TASK predicts that Pb2CdSnTe4 [R3m] (-0.5% uniaxial strain along [0001]) has a calculated band gap of 0.68 eV.